DFT results

Crystal; Space group; Theory; Lowest q = 0 optical phonon frequency ν_opt (minus sign if imaginary) [1/cm]
1T-HfS2; P-3m1; rVV10; 136.4